compound, space group, functional, high-frequency dielectric constant
O3PbV, #99, "HSE06, on the structure from r²SCAN", 5.13